Q: What does r2SCAN on r2SCAN+rVV10 geometries give for a surface Al atom (bonded to 6 Al, and to N of the adsorbate; 0.6 Å above the adsorbate-free surface's top heavy atom; one of 2 alike) beside intact adsorbed Sn(NMe2)4 on adsorbate-free Al(111) (at a coverage of 0.91/nm²) (remark: partly dissociated, with a bond stretched by over 18%; at best metastable, as a reacted form is lower)?
A: The ground-state partial charge on Al from Bader analysis is 0.84 e and the Q_Bader of Al (final state, incl. core-hole charge) is -0.33 e.